Calculated properties

| formula | space group | case | method | remark | result |
|---|---|---|---|---|---|
| clean (010)-oriented NiSi surface (Pnma convention, b shorter than a and c) | - | surface Ni atom (bonded to H and 4 Si, and to B of the adsorbate; 0.2 Å above the adsorbate-free surface's top heavy atom) beside intact adsorbed BH3, at a coverage of 0.89/nm² | r2SCAN on r2SCAN+rVV10 geometries | the thin slab distorts; the surface is metastable, as it has a lower form | ground-state partial charge on Ni from Bader analysis -0.34 e; Bader charge of Ni with the core hole (hole charge included) 0.02 e |
| hexagonal Ta$_{5}$N$_{6}$ | #193 | Ni at the N position | DFT-r2SCAN | - | Ni Bader charge -0.19 e; magnetic moment on the Ni atom 0 μ_B; defect relaxation volume 2.6 Å³; minimum Ni-N distance 2.19 Å; minimum Ni-Ta distance 2.51 Å |